Formula  Space group  Functional  Result
monoclinic Rb2Cu3NpF12  C2  r²SCAN+U+rVV10  abs(m_spin) on Cu (SOC) 0.80 μ_B; abs(m_spin) on Np (SOC) 2.47 μ_B
tetragonal V2MnFeIr2Al2  P-4m2  r2SCAN  abs(m_spin) on Fe (SOC) 2.11 μ_B
Fe2Pd3Pt  Cmcm  r2SCAN  abs(m_spin) on Fe (SOC) 3.43 μ_B; abs(m_spin) on Pd (SOC) 0.32 μ_B; abs(m_spin) on Pt (SOC) 0.40 μ_B; net spin magnetic moment including spin–orbit interaction 7.95 μB per formula unit
triclinic CmBr2Cl6  P-1  r²SCAN+rVV10  abs(m_s) on Cm (SOC) 6.31 μ_B; net spin magnetic moment including spin–orbit interaction 5.92 μB per formula unit